optB88-vdW run on titanium tantalum antimonide Ti₂TaSb (space group P4₂/mmc), Hf_Ta, 1 of 8 replaced finished: N(E) within ~0.4 eV of EF = 1.313 states/eV per atom
OFR2 run on Ga₄NPAs₂ (space group Pmm2), Sb_P, 1 of 4 replaced finished: N(E) within ~0.4 eV of EF = 0.039 states/eV per atom
r2SCAN run on Ir3Co5 (space group I4/mmm) finished: N(E) within ~0.4 eV of EF = 1.013 states/eV per atom, spin polarization around the Fermi energy = -39.46 %, highest spin moment of any atom = 2.085 μB
rev-vdW-DF2 run on La₂Ni₄GeSb₃ (space group P-4m2) finished: N(E) within ~0.4 eV of EF = 0.550 states/eV per atom
r2SCAN run on MnSnSb₂O₈ (space group Cmmm), V_O[0] (next to 1 Mn, 1 Sb and 1 Sn), 24-atom supercell (remark: not the ground state) finished: N(E) within ~0.4 eV of EF = 0.126 states/eV per atom, spin polarization around the Fermi energy = 52.86 %, M_tot per cell = 9.687 μB, highest spin moment of any atom = 4.189 μB
optB86b-vdW run on Co₃Cu intermetallic (space group P-6m2) finished: N(E) within ~0.4 eV of EF = 0.999 states/eV per atom, spin polarization around the Fermi energy = -49.20 %, highest spin moment of any atom = 1.551 μB
r2SCAN run on TaW₈Mo₃ intermetallic (space group C2/m), Ta_Mo[0] (next to 2 Mo and 6 W), 36-atom supercell finished: N(E) within ~0.4 eV of EF = 0.424 states/eV per atom
PBEsol run on YFeIn₅ intermetallic (space group P4/mmm), Y_In[0] (12-fold site), 28-atom supercell finished: N(E) within ~0.4 eV of EF = 0.543 states/eV per atom, M_tot per cell = 0.000 μB, highest spin moment of any atom = 1.953 μB
vdW-DF-cx run on Ta2Mo (space group C2/m) finished: N(E) within ~0.4 eV of EF = 0.860 states/eV per atom
PBEsol run on Sc₅Si₂Sb (space group Fmmm), Si_Sb[0], 32-atom supercell finished: N(E) within ~0.4 eV of EF = 1.215 states/eV per atom
HLE17 run on barium tin bismuth oxide Ba₃Sn₂BiO₉ (space group P-3m1), V_Ba[0] (site 2 of 2), 30-atom supercell (remark: doubtful: the average over energy may be far from the value at the Fermi level itself, and can even change the other way) finished: N(E) within ~0.4 eV of EF = 0.338 states/eV per atom
HSEsol run on niobium manganese germanide Nb₂Mn₃Ge (space group R-3m) finished: N(E) within ~0.4 eV of EF = 0.513 states/eV per atom, spin polarization around the Fermi energy = -11.88 %, highest spin moment of any atom = 2.934 μB
optB88-vdW run on TaW₃SSe₇ (space group Cm), V_W[0] (next to 2 S and 4 Se), 24-atom supercell (remark: doubtful: the average over energy may be far from the value at the Fermi level itself, and can even change the other way) finished: N(E) within ~0.4 eV of EF = 0.432 states/eV per atom
HSE06 run on Ir5Rh3 (space group Cmmm), Ag substituting for Rh (next to 10 Ir and 2 Rh), 1 in 12 finished: N(E) within ~0.4 eV of EF = 0.813 states/eV per atom
LDA run on V₃S₄ (trivanadium tetrasulfide) (space group C2/m) finished: N(E) within ~0.4 eV of EF = 0.639 states/eV per atom, spin polarization around the Fermi energy = 14.58 %, highest spin moment of any atom = 1.501 μB
r2SCAN+D3(BJ) run on Hf₂NbSe₂Te₄ (space group P3m1), V_Te[0] (site 4 of 4), 36-atom supercell finished: N(E) within ~0.4 eV of EF = 0.418 states/eV per atom
r2SCAN+SOC run on Ti₄Ga₂CN (space group P-3m1), Ti-site vanadium (next to 3 C), 1 of 16 replaced finished: N(E) within ~0.4 eV of EF = 0.391 states/eV per atom
HSE06 run on skutterudite BaRu₄Sb₁₂ finished: N(E) within ~0.4 eV of EF = 0.485 states/eV per atom
PBEsol run on yttrium ruthenium iron silicide Y₂RuFeSi₂ (space group P-4m2), Ge_Si, 1 of 8 replaced finished: N(E) within ~0.4 eV of EF = 0.863 states/eV per atom
r2SCAN run on LaZnAl intermetallic (space group P4/nmm), In_Al, 1 of 8 replaced finished: N(E) within ~0.4 eV of EF = 0.721 states/eV per atom
HSE06 run on Nb₃Au₂ intermetallic (space group I4/mmm), Ru_Au, 1 of 10 replaced finished: N(E) within ~0.4 eV of EF = 0.513 states/eV per atom
SCAN run on lanthanum germanide La₄Ge₃ (space group I-43d) (remark: doubtful) finished: N(E) within ~0.4 eV of EF = 0.418 states/eV per atom
r2SCAN+SOC run on zirconium tantalum antimonide Zr₅TaSb₂ (space group C2/c), As_Sb, 1 of 8 replaced finished: N(E) within ~0.4 eV of EF = 0.761 states/eV per atom
HSE06 run on Ti5C3P2 (space group R-3m), neutral H interstitial, 40-atom cell finished: N(E) within ~0.4 eV of EF = 0.282 states/eV per atom
LDA run on Sc₄Mo₄B₅C (space group P1) finished: N(E) within ~0.4 eV of EF = 0.494 states/eV per atom
BEEF-vdW run on CoPt intermetallic (space group P2₁/m) finished: N(E) within ~0.4 eV of EF = 0.993 states/eV per atom, spin polarization around the Fermi energy = -67.80 %, highest spin moment of any atom = 1.899 μB; vs experimental value: CoPt (CuAuI type, P4/mmm): ordered moment 1.6 μB (for Co, atomically ordered)
HSE06+D3(BJ) run on Pt4S2Se5Te (space group P3m1), neutral Se vacancy (site 2 of 5), 36-atom cell finished: N(E) within ~0.4 eV of EF = 0.218 states/eV per atom
SOGGA run on Cu3Au-type VPt₃, W_Pt, 1 of 24 replaced finished: N(E) within ~0.4 eV of EF = 1.072 states/eV per atom, spin polarization around the Fermi energy = 54.23 %, highest spin moment of any atom = 1.450 μB
PBEsol run on Pt₃Cu₂Al₃ intermetallic (space group P4mm), V_Al[0] (next to 4 Al, 4 Cu and 4 Pt), 32-atom supercell finished: N(E) within ~0.4 eV of EF = 0.398 states/eV per atom
AM05 run on yttrium indium telluride Y₁₀In₃Te₃ (space group P-62m) finished: N(E) within ~0.4 eV of EF = 0.834 states/eV per atom
r2SCAN+SOC run on Rh₂Ag₃AuZn₆ intermetallic (space group I4mm) finished: N(E) within ~0.4 eV of EF = 0.248 states/eV per atom, formation energy referenced to the P4/mmm phases of RhAu₂Zn₃ and RhAg₂Zn₃ = -8.948 meV per atom
vdW-DF-C09 run on HfTaS₂Te₂ (space group P3m1), Ta_Te[0] (next to 3 Ta), 24-atom supercell finished: N(E) within ~0.4 eV of EF = 0.420 states/eV per atom